Simulation summary

SrTa2O6 (strontium metatantalate) [C2/m, no. 12], (010) surface, d_slab = 7.7 Å by r2SCAN meta-GGA => calculated minimum direct band gap 4.280 eV [measured: bulk SrTa2O6 (orthorhombic, Pnma): band gap = 4.4 eV]
SrGeF6 (strontium hexafluorogermanate) [R-3m, no. 166], (11-20) surface, d_slab = 3.6 Å by HSE06 hybrid DFT => calculated minimum direct band gap 8.509 eV
GaCo2Nb2Sb [I-42d, no. 122] by HSE06 hybrid DFT => calculated minimum direct band gap 1.257 eV
RhAsS(001) slab [P213, no. 198], d_slab = 8.6 Å by GGA-PBEsol (remark: doubtful: the gap is so narrow that the bands may be crossed or inverted) => calculated minimum direct band gap 0.277 eV
ZnCd4STe4 [Imm2, no. 44] by PBEsol+D3(BJ) => calculated minimum direct band gap 0.568 eV
Ti2Zr3S10 [C2/m, no. 12], nanosheet, 1 monolayer by r²SCAN+D3(BJ) => calculated minimum direct band gap 0.878 eV
In4AlSb5 [I-4m2], (100) surface, 9.1 Å film by r²SCAN+rVV10 => calculated minimum direct band gap 0.987 eV
ScSeS(110) slab [P-1, no. 2], d_slab = 11.5 Å by r2SCAN meta-GGA => calculated minimum direct band gap 1.657 eV
CdCN2 (cadmium cyanamide) [R-3m, no. 166] by WC => calculated minimum direct band gap 2.330 eV
SrWO4, (010) film, about 12 Å thick (on the ordered crystal's own axes) by HSE06 hybrid DFT => calculated minimum direct band gap 5.416 eV
SnGe4SSe4 [R3m], (11-20) surface, 7.9 Å film by HSE06 hybrid DFT => calculated minimum direct band gap 1.420 eV
Au3In4Bi3 [P3m1], (11-20) surface, 4.4 Å film by HSE12 (remark: doubtful) => calculated minimum direct band gap 0.479 eV